{"formula": "elemental ruthenium", "sg": "P6_3/mmc, hexagonal", "case": "ordered alloy with lithium at a site fraction x = 1/16 on the ruthenium sublattice, neutral Ru15Li cell of symmetry P-6m2", "xc": "DFT (r2SCAN)", "remark": "good to about 1 Å³", "misfit volume per Li solute atom with respect to the pure host [Å3]": -1.4}